1. bare (110)-oriented molybdenum surface, surface Mo atom (bonded to 10 Mo, and to O and C of the adsorbate; 0.1 Å above the adsorbate-free surface's top heavy atom) beside the adsorbed product of the step Cu(acac)2 → Cu(acac)* + acac*, surface concentration Γ = 0.89 nm⁻²: r²SCAN+rVV10 (remark: the product may have lower forms) Mo-Mo bond length (min) 2.59 Å, upper end of the Mo–Mo bond-length range 3.23 Å, d(Mo–O_ads) 2.17 Å, d(Mo–C_ads) 2.50 Å
2. amorphous carbon-doped silicon oxide (SiCOH) with a methyl/Si molar ratio of one third (represented by Si₃₀C₁₀O₅₅H₃₀), reaction Si-O + H2O → Si-OH + H-O of one molecule with one Si-O bond, one representative site, d(Si–O) = 1.6 Å, ∠Si–O–Si = 145°, attacked Si bound to 4 O, leaving O to 2 Si: r²SCAN+rVV10 (remark: barely checked against measurements; the glass is a bond-switching model; probably about 0.2 eV too low, to judge by coupled cluster on molecules) transition-state energy relative to the gas-phase molecule and pristine glass 1.18 eV, barrier to reaction from the molecule's energetically most favourable state beside the bond 1.55 eV
3. SiCl₂N(C(CH₃)(NCH₃))(CH₃)/Si-terminated CoSi₂(111): rev-vdW-DF2 shortest N-Si distance (adsorbate N, surface Si) 1.89 Å, shortest Si-Co distance (adsorbate Si, surface Co) 2.22 Å, shortest adsorbate-surface Si-Si bond length 2.88 Å, maximum C-N bond length within the adsorbate 1.47 Å, d_C–C of the adsorbed species 1.50 Å, adsorbate N–Si bond length 1.85 Å
4. ordered Hf₀.₅Zr₀.₅O₂ (space group P1̄), W interstitial, alloy with ordered site occupancies: r²SCAN with HSE06 band edges (remark: a lower state may be missing; such peaks were too low in GaN) photoluminescence peak energy for radiative recombination of a valence-band hole with the defect in charge state +2 2.21 eV
5. pair of neutral Tl and Pb atoms in vacuum, lowest-lying state found, central collision (b = 0), energy in the centre-of-mass frame: scalar-relativistic CCSD(T) (remark: not checked against measurements) closest-approach distance at 300 eV 1.083 Å
6. non-crystalline InGaZnO₄ with 6.9 surface OH per nm², reaction O-SiH2(NEt2)* + H2O → O-SiH2(OH)* + HNEt2 (co-reactant's ligand exchange; following O-H* + SiH2(NEt2)2 → O-SiH2(NEt2)* + HNEt2; the grafted Si is bonded to one O of the surface), 1.16 nm² supercell: ωB97M-V//r²SCAN+rVV10 (remark: r2SCAN+rVV10 missed its lab check on barriers; a lower path may exist; one patch of a glass that a learned potential made) Ea (relative to the adsorbed state) 0.83 eV, ΔETS with reactants at infinite separation as reference 0.05 eV, backward barrier from the adsorbed products 1.07 eV, ΔE‡_overall, largest rise from any state to a subsequent one, desorption step included 0.83 eV
7. gaseous HfCl3(OtBu)⁻, doublet, anion of: (tert-butoxo)trichlorohafnium: ωB97X-D3(BJ) Hf partial atomic charge (Hirshfeld) 0.40 e, Hirshfeld (stockholder) charge of each Cl atom -0.35 e, q_Hirshfeld(OtBu) -0.31 e, unpaired spin population on hafnium from Hirshfeld analysis 0.85, Hirshfeld spin population ρ_spin of each Cl 0.03, tert-butoxo ligand spin population (Hirshfeld analysis) 0.04
8. amorphous oxide of In and Zn in the atomic ratio 1:3, O atom (bonded to 2 In and 2 Zn at 1.99 to 2.18 Å) (the higher in coupling of 2 such), melt-quench model no. 3, without defects: DFT-r2SCAN (remark: such values missed their lab check; a learned potential made the glass) NQCC C_Q for ¹⁷O 1.55 MHz, electric field gradient asymmetry parameter 0.71
9. [Ni(CH₃O₃S)(H₂O)₅]⁺ dissolved in water, octahedral, triplet, ligand bound by 1 sulfuryl O; ligand, in any protonation state: methanesulfonate: ωB97M-V/SMD//B3LYP-D4 with no outer waters highest occupied molecular orbital (HOMO) energy -10.552 eV, LUMO level (possibly a diffuse orbital) 0.481 eV, continuum solvation free energy ΔG_solv -345.6 kJ/mol, dipole moment in the center-of-mass frame 12.30 D
10. the gas-phase dissociation GaBr3(py)⁻ → GaBr2(py) + Br⁻, py: pyridine: ωB97M-V//ωB97X-D3(BJ) (remark: not checked against measurements) reaction energy for dissociation at 0 K 1.92 eV
11. perovskite SrTiO₃ with 2 substitutional Y_Ti and 1 V_O in 8 formula units, zero-stress geometry in P1, lowest-energy atomic arrangement found, axes chosen so that apc ≤ bpc ≤ cpc: PBEsol on r²SCAN+rVV10 geometries (remark: this method missed its lab check) high-frequency dielectric constant along a 4.89, ε^∞_bb 5.00, optical permittivity ε∞ along c 4.75
12. carbon (space group Fd3̄m), Cl interstitial, at the global minimum of its migration energy profile: DFT-PBEsol (remark: the same calculation in r2SCAN missed its lab check) minimum eigenvalue of the elastic dipole tensor P(q = -1), electron chemical potential at the VBM (positive for a defect that expands the host) 16.8 eV, middle of the three eigenvalues of the elastic dipole P, charge state q = -1, Fermi level pinned at the VBM, P > 0 for expansion 67.6 eV, most positive principal value of the elastic dipole tensor for charge state -1, Fermi level pinned at the VBM (positive for an expansive defect) 68.6 eV
13. InN (space group P63mc), basal 90° Shockley partial, Burgers vector 1/3⟨1-100⟩, line along ⟨11-20⟩, glide plane (0001), core structure: glide set, with the double-period reconstruction, dipole array with cores 17 Å apart: DFT-r2SCAN (remark: not checked against measurements; the cell has little or no gap, so it may not be converged) total energy per unit length of dislocation line, E_core + Eel + ESF, In/N core average 0.888 eV/Å
14. amorphous In-Ga-Zn oxide (In:Ga:Zn = 2:2:1), O atom (bonded to 2 In, 1 Ga and 1 Zn at 1.92 to 2.35 Å), defect-free, quenched sample 3: HSE06 on r²SCAN geometries (remark: such values missed their lab check; a learned potential made the glass) NQCC C_Q for ¹⁷O -3.03 MHz
15. Si(111) surface covered with adsorbed hydrogen, reaction H* + H* → H2(g) (recombinative desorption) at two neighbouring top atoms (Ge-H and Ge-H), 1.15 nm² supercell: RPBE//r²SCAN+rVV10 (remark: r2SCAN+rVV10 missed its lab check on barriers) forward reaction barrier, Ea,fwd 1.64 eV, backward barrier from the adsorbed products 0.11 eV, ΔE‡_overall, largest rise from any state to a subsequent one, desorption step included 1.64 eV
16. amorphous SiN:H network in which H makes up 20% of the atoms (Si₄₄N₆₂H₂₆ cell), reaction Si-N + HF → Si-F + H-N of one molecule with one Si-N bond, one representative bond of length 1.76 Å between the attacked Si (bound to 4 N) and the departing N (bound to 1 H and 2 Si, at 103° and 121° to the bond): r²SCAN on r²SCAN+rVV10 geometries (remark: the same calculation in r2SCAN+rVV10 missed its lab check on reaction energies; the glass is a bond-switching model; the attacked bond doesn't fully break) ΔrE relative to the infinitely separated molecule and glass, negative if exoergic 0.23 eV